formula & symmetry & system & functional & remark & mean electron mass [electron masses] \\
\hline
Tl$_2$SnCl$_6$ (thallium hexachlorostannate) & Fm$\bar{3}$m & -0.75% biaxial strain in the (001) plane & LDA & - & 0.35 \\
Zr$_2$Si$_5$C$_7$ & R3m & - & PBEsol & - & 0.30 \\
CF$_5$NS$_2$ & P$\bar{1}$ & +2% biaxial strain in the (100) plane, other dimensions held & HSE06+D3 & doubtful: two programs disagree under rev-vdW-DF2 & 4.31 \\
PtNiO$_4$ & P$\bar{3}$m1 & -1% uniaxial strain along [0001] & HSE06 & - & 1.11 \\
Pb$_4$AtI$_7$ & Cm & - & rVV10 & - & 0.29 \\
PbIn$_2$Cl$_2$Br$_2$ & C2/m & - & MS1 & - & 0.66 \\
C$_5$H$_5$N$_3$Te & P$\bar{1}$ & - & HSE06+D3 & doubtful & 1.39 \\
GdNbO4 & C2/c & - & PBEsol & doubtful & 3.00 \\
Ba$_3$As$_2$Bi & P$\bar{6}$2m & - & rMS-RPBEl & - & 0.38 \\
carbon dioxide-I & - & - & LAK & - & 0.68 \\
Be$_3$MgSe$_4$ & P$\bar{4}$3m & - & r2SCAN & - & 0.40 \\
CFN & Pmmn & - & HSE06+D3 & - & 0.72 \\
RhLiCs$_2$F$_6$ & P$\bar{3}$m1 & +1% uniaxial strain along [11-20] & HSE06 & doubtful & 5.78 \\
In2B3N5 & I-4m2 & at 2 GPa & HSE06 & - & 0.31 \\
C$_2$H$_8$N$_6$NiS$_2$ & P2$_1$/c & at 4 GPa & rVV10 & doubtful & 2.56 \\
Ni$_2$ZnBr$_6$ & P$\bar{3}$1m & on the lattice of CdNi2Br6 & rVV10 & - & 1.39 \\